First-principles data

With r²SCAN+rVV10, we obtain for the band of the O-H stretch of weakly hydrogen-bonded OH bonded to Si (one mode per cell) at the reacting site before the step O-MoOCl3* + H2S → O-MoOCl2(SH)* + HCl (earlier: MoOCl4 binds at O-H and loses Cl as HCl) on SiO2(101) (α-cristobalite, 4.9 single silanols/nm²) (in-plane cell area of 1.6 nm²) (remark: not checked against measurements) an infrared intensity (per cell, field normal to the surface) of 42 km/mol.